Within r²SCAN, Ca₆Co₂Sn₇ (C2/m) is found to have a density of states at the Fermi level with spin-orbit coupling of 0.26 per eV per atom.

Within r2SCAN+rVV10, Ba3Pd2Bi4 (C2/m) is found to have a density of states at the Fermi level with spin-orbit coupling of 0.40 per eV per atom.

Ni₂SeTaTe₂ (P2₁/m) was studied in r2SCAN+rVV10, where its density of states at the Fermi level with spin-orbit coupling equals 0.36 per eV per atom.

Within r²SCAN, O₂Pu₂Te (I4/mmm) is found to have a density of states at the Fermi level with spin-orbit coupling of 0.44 per eV per atom.

CaPt₃Sn₂ (P6/mmm) was studied in r²SCAN, where its density of states at the Fermi level with spin-orbit coupling equals 0.62 per eV per atom.

Within r2SCAN+rVV10, Bi₂La₆STe₃ (C2/m) is found to have a density of states at the Fermi level with spin-orbit coupling of 0.33 per eV per atom.

Within r²SCAN, Mg₆Sn₃Sr₂ (P-62m) is found to have a density of states at the Fermi level with spin-orbit coupling of 0.28 per eV per atom.

Within r²SCAN, Rh₆ScSn₄ (P-6m2) is found to have a density of states at the Fermi level with spin-orbit coupling of 0.39 per eV per atom.

Within r²SCAN, InNi₃Te₂ (I4/mmm) is found to have a density of states at the Fermi level with spin-orbit coupling of 0.48 per eV per atom.

Within r²SCAN, Np₂RbRhS₄ (Cmcm) is found to have a density of states at the Fermi level with spin-orbit coupling of 0.37 per eV per atom.

Li2MnPtO6 (C2) was studied in r²SCAN, where its density of states at the Fermi level with spin-orbit coupling equals 0.38 per eV per atom and its cohesion energy calculated with SO coupling equals 4.25 eV/atom.

Within r²SCAN, FO₄Pa₂ (R-3m) is found to have a density of states at the Fermi level with spin-orbit coupling of 0.67 per eV per atom.

AuCuLa₄ (Pnma) was studied in r²SCAN, where its density of states at the Fermi level with spin-orbit coupling equals 1.01 per eV per atom.

In₃IrTi₁₂ (P4/mmm) was studied in r²SCAN, where its density of states at the Fermi level with spin-orbit coupling equals 0.76 per eV per atom.

Within r²SCAN, Ru₃Ta₅ (Cmmm) is found to have a density of states at the Fermi level with spin-orbit coupling of 0.49 per eV per atom and a cohesion energy calculated with SO coupling of 7.35 eV/atom.

Ac5Sn2O12 (C2/m) was studied in r²SCAN, where its density of states at the Fermi level with spin-orbit coupling equals 0.60 per eV per atom.

RhIrCu (P4/nmm) was studied in r²SCAN, where its density of states at the Fermi level with spin-orbit coupling equals 0.84 per eV per atom and its cohesion energy calculated with SO coupling equals 5.18 eV/atom.

Within r²SCAN, Si₆TaTi₂ (C222) is found to have a density of states at the Fermi level with spin-orbit coupling of 0.27 per eV per atom and a cohesion energy calculated with SO coupling of 5.48 eV/atom.

Within r2SCAN+rVV10, Ba₂Bi₃P₂Sr₅ (I4/mmm) is found to have a density of states at the Fermi level with spin-orbit coupling of 0.35 per eV per atom.

Within r²SCAN, V4WMn5 (P4/mmm) is found to have a density of states at the Fermi level with spin-orbit coupling of 0.57 per eV per atom and a cohesion energy calculated with SO coupling of 4.35 eV/atom.

filled skutterudite Ge₁₂Pt₄Sr was studied in r²SCAN, where its density of states at the Fermi level with spin-orbit coupling equals 0.48 per eV per atom.

Within r²SCAN, Nb2Co3Pt2 (C2/m) is found to have a density of states at the Fermi level with spin-orbit coupling of 0.65 per eV per atom and a cohesion energy calculated with SO coupling of 5.58 eV/atom.

Sc5Sn2 (C2/c) was studied in r²SCAN, where its density of states at the Fermi level with spin-orbit coupling equals 0.82 per eV per atom.

IrNbZr₂ (P4/mmm) was studied in r²SCAN, where its density of states at the Fermi level with spin-orbit coupling equals 1.16 per eV per atom and its cohesion energy calculated with SO coupling equals 6.43 eV/atom.

Within r²SCAN, Sn₃Ti₅ (P6₃/mcm) is found to have a density of states at the Fermi level with spin-orbit coupling of 0.68 per eV per atom.

HfGeS (I4/mmm) was studied in r²SCAN, where its density of states at the Fermi level with spin-orbit coupling equals 0.26 per eV per atom.

Within r²SCAN, PSn₂ (Cmcm) is found to have a density of states at the Fermi level with spin-orbit coupling of 0.31 per eV per atom.

BiFeSe (P2₁/c) was studied in r²SCAN, where its density of states at the Fermi level with spin-orbit coupling equals 0.29 per eV per atom.

Au5Sb (Cmmm) was studied in r²SCAN, where its density of states at the Fermi level with spin-orbit coupling equals 0.33 per eV per atom.

Within r2SCAN+rVV10, RbMnPaS3 (Cmcm) is found to have a density of states at the Fermi level with spin-orbit coupling of 0.19 per eV per atom.

V3Ir2Ga3 (P-62m) was studied in r²SCAN, where its density of states at the Fermi level with spin-orbit coupling equals 0.61 per eV per atom.

Within r²SCAN, AuPd₂Sc₂ (C2/c) is found to have a density of states at the Fermi level with spin-orbit coupling of 0.52 per eV per atom.